Computed values

Calculations on monoclinic Zr<sub>2</sub>S<sub>3</sub> (C2/m) with DFT (r2SCAN) yield an unscreened intraband plasma energy of 3.92 eV, a minimum Drude plasma frequency over polarization directions of 3.13 eV, a lowest plasmon excitation energy of 20.14 eV, a Q<sub>LSP</sub> (−ε′/ε″) at 633 nm of 0.47, a fraction of incident sunlight absorbed by an opaque specimen of 53 % and a light transmittance τ<sub>v</sub> of a 10 nm layer of 67 %.

Calculations on orthorhombic Ir<sub>3</sub>Mo<sub>2</sub>B<sub>5</sub> (Imm2) with DFT (r2SCAN) yield an unscreened intraband plasma energy of 4.10 eV, a minimum Drude plasma frequency over polarization directions of 3.52 eV, a fraction of incident sunlight absorbed by an opaque specimen of 42 %, a light transmittance τ<sub>v</sub> of a 10 nm layer of 19 %, an energy width ΔE of the hyperbolic window of 0.00 eV and an average interband ε₂ between 800 and 2500 nm of 41.

With DFT (r2SCAN), we obtain for tetragonal SnZr<sub>5</sub>Sb<sub>2</sub> (I4/mcm) an unscreened intraband plasma energy of 2.52 eV, a minimum Drude plasma frequency over polarization directions of 1.95 eV, a lowest plasmon excitation energy of 16.89 eV, a fraction of incident sunlight absorbed by an opaque specimen of 48 %, a light transmittance τ<sub>v</sub> of a 10 nm layer of 31 % and an energy width ΔE of the hyperbolic window of 0.00 eV.

With DFT (r2SCAN), we obtain for orthorhombic SnAlCu<sub>6</sub> (Pmm2) an unscreened intraband plasma energy of 7.87 eV, a minimum Drude plasma frequency over polarization directions of 7.44 eV, a lowest plasmon excitation energy of 15.40 eV, a Q<sub>LSP</sub> (−ε′/ε″) at 633 nm of 1.7, a fraction of incident sunlight absorbed by an opaque specimen of 25 % and a light transmittance τ<sub>v</sub> of a 10 nm layer of 49 %.

Calculations on rhombohedral In<sub>4</sub>AgMg<sub>2</sub>Ca (R-3m) with DFT (r2SCAN) yield an unscreened intraband plasma energy of 5.88 eV, a minimum Drude plasma frequency over polarization directions of 5.43 eV, a lowest plasmon excitation energy of 11.03 eV, a Q<sub>LSP</sub> (−ε′/ε″) at 633 nm of 1.3, a fraction of incident sunlight absorbed by an opaque specimen of 20 % and a light transmittance τ<sub>v</sub> of a 10 nm layer of 24 %.

Calculations on Pt9AgGa2 (P4/mmm) with DFT (r2SCAN) yield an unscreened intraband plasma energy of 4.71 eV, a minimum Drude plasma frequency over polarization directions of 4.06 eV, a Q<sub>LSP</sub> (−ε′/ε″) at 633 nm of 0.12, a fraction of incident sunlight absorbed by an opaque specimen of 34 %, a light transmittance τ<sub>v</sub> of a 10 nm layer of 15 % and an energy width ΔE of the hyperbolic window of 0.00 eV.

With DFT (r2SCAN), we obtain for monoclinic AuSc<sub>4</sub>AsTe<sub>2</sub> (P2/m) an unscreened intraband plasma energy of 2.65 eV, a minimum Drude plasma frequency over polarization directions of 2.38 eV, a lowest plasmon excitation energy of 15.60 eV, a fraction of incident sunlight absorbed by an opaque specimen of 58 %, a light transmittance τ<sub>v</sub> of a 10 nm layer of 42 % and an energy width ΔE of the hyperbolic window of 0.00 eV.

Calculations on Sr2Rh4PdSb3 (P-4m2) with DFT (r2SCAN) yield an unscreened intraband plasma energy of 2.95 eV, a minimum Drude plasma frequency over polarization directions of 2.43 eV, a lowest plasmon excitation energy of 13.50 eV, a Q<sub>LSP</sub> (−ε′/ε″) at 633 nm of 0.09, a fraction of incident sunlight absorbed by an opaque specimen of 44 % and a light transmittance τ<sub>v</sub> of a 10 nm layer of 32 %.

With DFT (r2SCAN), we obtain for rhombohedral Ga<sub>12</sub>Zn<sub>6</sub>Pt (R-3) an unscreened intraband plasma energy of 5.32 eV, a minimum Drude plasma frequency over polarization directions of 5.00 eV, a lowest plasmon excitation energy of 13.47 eV, a Q<sub>LSP</sub> (−ε′/ε″) at 633 nm of 0.73, a fraction of incident sunlight absorbed by an opaque specimen of 21 % and a light transmittance τ<sub>v</sub> of a 10 nm layer of 11 %.

With DFT (r2SCAN), we obtain for orthorhombic Zn<sub>3</sub>Pr (Pnma) an unscreened intraband plasma energy of 3.20 eV, a minimum Drude plasma frequency over polarization directions of 3.06 eV, a lowest plasmon excitation energy of 12.57 eV, a Q<sub>LSP</sub> (−ε′/ε″) at 633 nm of 0.02, a fraction of incident sunlight absorbed by an opaque specimen of 41 % and a light transmittance τ<sub>v</sub> of a 10 nm layer of 22 %.

Calculations on Fe3B (Cmcm) with DFT (r2SCAN) yield an unscreened intraband plasma energy of 5.04 eV, a minimum Drude plasma frequency over polarization directions of 4.98 eV, a lowest plasmon excitation energy of 23.29 eV, a Q<sub>LSP</sub> (−ε′/ε″) at 633 nm of 0.05, a fraction of incident sunlight absorbed by an opaque specimen of 39 % and a light transmittance τ<sub>v</sub> of a 10 nm layer of 22 %.

With DFT (r2SCAN), we obtain for monoclinic Au<sub>4</sub>Ag<sub>3</sub>Cu<sub>2</sub> (C2/m) an unscreened intraband plasma energy of 7.90 eV, a minimum Drude plasma frequency over polarization directions of 7.38 eV, a Q<sub>LSP</sub> (−ε′/ε″) at 633 nm of 3.1, a fraction of incident sunlight absorbed by an opaque specimen of 19 %, a light transmittance τ<sub>v</sub> of a 10 nm layer of 50 % and an energy width ΔE of the hyperbolic window of 0.00 eV.

Calculations on tetragonal PtIr<sub>4</sub>Nb<sub>5</sub> (P4/mmm) with DFT (r2SCAN) yield an unscreened intraband plasma energy of 6.81 eV, a minimum Drude plasma frequency over polarization directions of 5.71 eV, a lowest plasmon excitation energy of 13.42 eV, a fraction of incident sunlight absorbed by an opaque specimen of 36 %, a light transmittance τ<sub>v</sub> of a 10 nm layer of 14 % and an energy width ΔE of the hyperbolic window of 0.00 eV.

Calculations on orthorhombic ScYSi<sub>2</sub> (Amm2) with DFT (r2SCAN) yield an unscreened intraband plasma energy of 3.79 eV, a minimum Drude plasma frequency over polarization directions of 2.16 eV, a lowest plasmon excitation energy of 15.58 eV, a fraction of incident sunlight absorbed by an opaque specimen of 52 %, a light transmittance τ<sub>v</sub> of a 10 nm layer of 31 % and an energy width ΔE of the hyperbolic window of 0.38 eV.

With DFT (r2SCAN), we obtain for ScNiRhSi2 (I-4m2) an unscreened intraband plasma energy of 3.91 eV, a minimum Drude plasma frequency over polarization directions of 3.14 eV, a lowest plasmon excitation energy of 17.77 eV, a Q<sub>LSP</sub> (−ε′/ε″) at 633 nm of 0.14, a fraction of incident sunlight absorbed by an opaque specimen of 42 % and a light transmittance τ<sub>v</sub> of a 10 nm layer of 31 %.

With DFT (r2SCAN), we obtain for LaRhGa6 (P4/mmm) an unscreened intraband plasma energy of 4.99 eV, a minimum Drude plasma frequency over polarization directions of 4.15 eV, a lowest plasmon excitation energy of 14.34 eV, a Q<sub>LSP</sub> (−ε′/ε″) at 633 nm of 0.16, a fraction of incident sunlight absorbed by an opaque specimen of 38 % and a light transmittance τ<sub>v</sub> of a 10 nm layer of 24 %.

With DFT (r2SCAN), we obtain for orthorhombic Ga<sub>2</sub>PdLaGe (Imm2) an unscreened intraband plasma energy of 3.79 eV, a minimum Drude plasma frequency over polarization directions of 2.95 eV, a lowest plasmon excitation energy of 13.65 eV, an interband absorption onset energy of 0.33 eV, a fraction of incident sunlight absorbed by an opaque specimen of 43 % and a light transmittance τ<sub>v</sub> of a 10 nm layer of 19 %.

Calculations on monoclinic Ga<sub>4</sub>Ru<sub>2</sub>La<sub>3</sub> (C2/m) with DFT (r2SCAN) yield an unscreened intraband plasma energy of 2.66 eV, a minimum Drude plasma frequency over polarization directions of 2.13 eV, a lowest plasmon excitation energy of 12.86 eV, a fraction of incident sunlight absorbed by an opaque specimen of 44 %, a light transmittance τ<sub>v</sub> of a 10 nm layer of 25 % and an energy width ΔE of the hyperbolic window of 0.00 eV.

With DFT (r2SCAN), we obtain for Y2Ir3AuSi4 (P-4m2) an unscreened intraband plasma energy of 4.30 eV, a minimum Drude plasma frequency over polarization directions of 2.35 eV, a lowest plasmon excitation energy of 18.72 eV, a Q<sub>LSP</sub> (−ε′/ε″) at 633 nm of 0.35, a fraction of incident sunlight absorbed by an opaque specimen of 41 % and a light transmittance τ<sub>v</sub> of a 10 nm layer of 38 %.

Calculations on monoclinic Zr<sub>5</sub>HfC<sub>5</sub> (C2/m) with DFT (r2SCAN) yield an unscreened intraband plasma energy of 3.19 eV, a minimum Drude plasma frequency over polarization directions of 2.84 eV, a fraction of incident sunlight absorbed by an opaque specimen of 51 %, a light transmittance τ<sub>v</sub> of a 10 nm layer of 32 % and an average interband ε₂ between 800 and 2500 nm of 21.

Calculations on orthorhombic RhNiO<sub>2</sub> (Pmmm) with r2SCAN+U yield an unscreened intraband plasma energy of 4.10 eV, a minimum Drude plasma frequency over polarization directions of 1.84 eV, a lowest plasmon excitation energy of 4.79 eV, an energy width of the transparent range above the plasmon of 0.00 eV, a fraction of incident sunlight absorbed by an opaque specimen of 56 % and a light transmittance τ<sub>v</sub> of a 10 nm layer of 45 %.

With DFT (r2SCAN), we obtain for tetragonal CuRhTi<sub>2</sub> (P4/mmm) an unscreened intraband plasma energy of 3.10 eV, a minimum Drude plasma frequency over polarization directions of 2.70 eV, a lowest plasmon excitation energy of 13.44 eV, a Q<sub>LSP</sub> (−ε′/ε″) at 633 nm of 0.17, a fraction of incident sunlight absorbed by an opaque specimen of 43 % and a light transmittance τ<sub>v</sub> of a 10 nm layer of 33 %.

With DFT (r2SCAN), we obtain for Ba2Al7Sn (P-4m2) an unscreened intraband plasma energy of 4.57 eV, a minimum Drude plasma frequency over polarization directions of 1.79 eV, a lowest plasmon excitation energy of 11.96 eV, a fraction of incident sunlight absorbed by an opaque specimen of 38 %, a light transmittance τ<sub>v</sub> of a 10 nm layer of 14 % and an energy width ΔE of the hyperbolic window of 0.13 eV.

With DFT (r2SCAN), we obtain for orthorhombic Zn<sub>4</sub>CuFe (Cmmm) an unscreened intraband plasma energy of 6.96 eV, a minimum Drude plasma frequency over polarization directions of 6.72 eV, a lowest plasmon excitation energy of 13.31 eV, a Q<sub>LSP</sub> (−ε′/ε″) at 633 nm of 0.03, a fraction of incident sunlight absorbed by an opaque specimen of 35 % and a light transmittance τ<sub>v</sub> of a 10 nm layer of 19 %.

With DFT (r2SCAN), we obtain for orthorhombic GaCuIrNi (Pmmm) an unscreened intraband plasma energy of 5.30 eV, a minimum Drude plasma frequency over polarization directions of 5.07 eV, a lowest plasmon excitation energy of 18.14 eV, a Q<sub>LSP</sub> (−ε′/ε″) at 633 nm of 0.26, a fraction of incident sunlight absorbed by an opaque specimen of 36 % and a light transmittance τ<sub>v</sub> of a 10 nm layer of 24 %.

With DFT (r2SCAN), we obtain for Pt5Cu2Si (Pbam) an unscreened intraband plasma energy of 4.06 eV, a minimum Drude plasma frequency over polarization directions of 3.67 eV, a lowest plasmon excitation energy of 18.77 eV, a Q<sub>LSP</sub> (−ε′/ε″) at 633 nm of 0.37, a fraction of incident sunlight absorbed by an opaque specimen of 35 % and a light transmittance τ<sub>v</sub> of a 10 nm layer of 24 %.

With DFT (r2SCAN), we obtain for tetragonal Ga<sub>4</sub>Au<sub>3</sub>IrLa<sub>2</sub> (P-4m2) an unscreened intraband plasma energy of 4.04 eV, a minimum Drude plasma frequency over polarization directions of 1.81 eV, a lowest plasmon excitation energy of 13.23 eV, a Q<sub>LSP</sub> (−ε′/ε″) at 633 nm of 0.18, a fraction of incident sunlight absorbed by an opaque specimen of 39 % and a light transmittance τ<sub>v</sub> of a 10 nm layer of 28 %.

Calculations on tetragonal Ga<sub>4</sub>Pt<sub>3</sub>IrLa<sub>2</sub> (P-4m2) with DFT (r2SCAN) yield an unscreened intraband plasma energy of 4.06 eV, a minimum Drude plasma frequency over polarization directions of 2.90 eV, a lowest plasmon excitation energy of 13.51 eV, a Q<sub>LSP</sub> (−ε′/ε″) at 633 nm of 0.12, a fraction of incident sunlight absorbed by an opaque specimen of 41 % and a light transmittance τ<sub>v</sub> of a 10 nm layer of 28 %.

With DFT (r2SCAN), we obtain for V2W3Mo3 (Immm) an unscreened intraband plasma energy of 6.40 eV, a minimum Drude plasma frequency over polarization directions of 5.72 eV, a lowest plasmon excitation energy of 10.78 eV, a Q<sub>LSP</sub> (−ε′/ε″) at 633 nm of 0.11, a fraction of incident sunlight absorbed by an opaque specimen of 35 % and a light transmittance τ<sub>v</sub> of a 10 nm layer of 17 %.

With DFT (r2SCAN), we obtain for orthorhombic SnInNb<sub>14</sub> (Cmmm) an unscreened intraband plasma energy of 4.55 eV, a minimum Drude plasma frequency over polarization directions of 3.89 eV, a lowest plasmon excitation energy of 20.28 eV, a Q<sub>LSP</sub> (−ε′/ε″) at 633 nm of 0.34, a fraction of incident sunlight absorbed by an opaque specimen of 35 % and a light transmittance τ<sub>v</sub> of a 10 nm layer of 20 %.

With DFT (r2SCAN), we obtain for tetragonal BiGa<sub>2</sub>In<sub>9</sub> (P4/mmm) an unscreened intraband plasma energy of 7.77 eV, a minimum Drude plasma frequency over polarization directions of 7.58 eV, a lowest plasmon excitation energy of 11.38 eV, a Q<sub>LSP</sub> (−ε′/ε″) at 633 nm of 1.8, a fraction of incident sunlight absorbed by an opaque specimen of 12 % and a light transmittance τ<sub>v</sub> of a 10 nm layer of 13 %.

With DFT (r2SCAN), we obtain for tetragonal Al<sub>2</sub>Rh<sub>2</sub>La (I4/mmm) an unscreened intraband plasma energy of 3.57 eV, a minimum Drude plasma frequency over polarization directions of 1.68 eV, a lowest plasmon excitation energy of 13.50 eV, a Q<sub>LSP</sub> (−ε′/ε″) at 633 nm of 0.20, a fraction of incident sunlight absorbed by an opaque specimen of 39 % and a light transmittance τ<sub>v</sub> of a 10 nm layer of 27 %.